{"formula": "amorphous InGaZnO4", "case": "Zn atom (bonded to 4 O; 3.77 Å from the defect) at interstitial H (charge +1; as a hydroxyl; nearest metals Ga at 2.4 Å, In at 2.5 Å, In at 2.7 Å, In at 2.9 Å and In at 3.0 Å)", "xc": "DFT-r2SCAN", "remark": "such values missed their lab check; a learned potential made the glass; the sign means little, as η is near 1", "nuclear quadrupole coupling constant C_Q of ⁶⁷Zn [MHz]": -42.7, "electric-field-gradient (EFG) asymmetry η": 0.91}